DFT results

BaAcCrO$_{4}$ [I4mm, tetragonal] was studied in r2SCAN+U shifted to the HSE06 gap, where its absorption threshold for vertical transitions at α = 1 μm⁻¹ equals 4.42 eV, its computed E$_{onset}$ − E$_{g}$ equals 0.55 eV, its absorption threshold for vertical transitions at α = 10 μm⁻¹ equals 5.36 eV, its 589 nm absorption coefficient due to k-conserving transitions equals 0.00 per μm and its maximum theoretical PV efficiency for a 0.5-micrometer-thick absorber (direct absorption only) equals 0.0 %.

Within r2SCAN+U shifted to the HSE06 gap, Cu$_{2}$CoCl$_{4}$ [I$\bar{4}$2m, tetragonal] is found to have an absorption threshold for vertical transitions at α = 1 μm⁻¹ of 3.12 eV, a computed E$_{onset}$ − E$_{g}$ of 0.07 eV, an absorption threshold for vertical transitions at α = 10 μm⁻¹ of 3.18 eV, a 589 nm absorption coefficient due to k-conserving transitions of 0.00 per μm and a maximum theoretical PV efficiency for a 0.5-micrometer-thick absorber (direct absorption only) of 3.3 %.

Within r2SCAN shifted to the HSE06 gap, AuScO$_{2}$ [P6$_{3}$/mmc, hexagonal] is found to have an absorption threshold for vertical transitions at α = 1 μm⁻¹ of 3.01 eV, a computed E$_{onset}$ − E$_{g}$ of 0.00 eV, an absorption threshold for vertical transitions at α = 10 μm⁻¹ of 3.08 eV, a 589 nm absorption coefficient due to k-conserving transitions of 0.00 per μm and a maximum theoretical PV efficiency for a 0.5-micrometer-thick absorber (direct absorption only) of 4.5 %.

Within r2SCAN+U shifted to the HSE06 gap, orthorhombic perovskite NaCoF$_{3}$ is found to have an absorption threshold for vertical transitions at α = 1 μm⁻¹ of 6.25 eV, a computed E$_{onset}$ − E$_{g}$ of 1.18 eV, an absorption threshold for vertical transitions at α = 10 μm⁻¹ of 6.31 eV, a 589 nm absorption coefficient due to k-conserving transitions of 0.00 per μm and a maximum theoretical PV efficiency for a 0.5-micrometer-thick absorber (direct absorption only) of 0.0 %.